DFT results

Ce3CdAlS7 [P6_3, No. 173]; HSE06; calculated least direct gap: 3.38 eV
Sr2HfGeO6 [I4/m, No. 87]; HSE06; calculated least direct gap: 6.44 eV; calculated band gap with spin-orbit coupling: 6.39 eV; density: 7.07 g/cm³; energy above competing phases: 31 meV/atom
In3SeS2 [Cmcm]; HSE06; calculated least direct gap: 1.54 eV; calculated band gap with spin-orbit coupling: 1.53 eV
CuNbSe2 [P6_3mc, No. 186]; HSE06; calculated least direct gap: 1.51 eV; calculated band gap with spin-orbit coupling: 0.26 eV
Rb3W2O8 [C2/c, No. 15]; HSE06; calculated least direct gap: 2.85 eV
MgCdS2 [R-3m, No. 166]; HSE06; calculated least direct gap: 2.64 eV
CaGeO3 [C2/c]; HSE06; calculated least direct gap: 5.07 eV; calculated band gap with spin-orbit coupling: 4.95 eV
RbCu2Al3O6 [R-3m, No. 166]; HSE06; calculated least direct gap: 2.95 eV
alpha-quartz GeO2; HSE06; calculated least direct gap: 5.52 eV [lab value: band gap 6.6 eV (hexagonal, quartz type)]
Mg6SbPN2 [Fm-3m, No. 225]; HSE06; calculated least direct gap: 2.02 eV
Sr3Ce2O6 [C2/m, No. 12]; HSE06; calculated least direct gap: 2.71 eV; calculated band gap with spin-orbit coupling: 2.61 eV
AgBO2 [P2_1/c, No. 14]; HSE06; calculated least direct gap: 3.11 eV
LiAlTe2 [R3, No. 146]; r2SCAN+rVV10; calculated least direct gap: 2.82 eV
LaTiSbO6 [P-1]; r²SCAN; calculated least direct gap: 3.52 eV
Bi3Ga5O12 [P1]; HSE06; calculated least direct gap: 3.64 eV
NaLu2CuSe4 [P2/m, No. 10]; HSE06; calculated least direct gap: 2.35 eV; calculated band gap with spin-orbit coupling: 1.97 eV